First-principles data

Task: estimate the PBEsol result for a 2D form of Sn3Te2S4.
Answer: ionisation energy 5.91 eV